Calculated properties

Calculations on a Ga atom (bonded to 4 O at 1.82 to 1.89 Å) in amorphous InGaZnO_x (In/Ga/Zn molar ratio 2/3/1) (quenched structure 6, no defects) with r²SCAN (remark: such values missed their lab check; a learned potential made the glass) yield a ⁷¹Ga quadrupole coupling constant (C_Q) of 8.8 MHz and an asymmetry ηQ of the quadrupole coupling tensor of 0.82.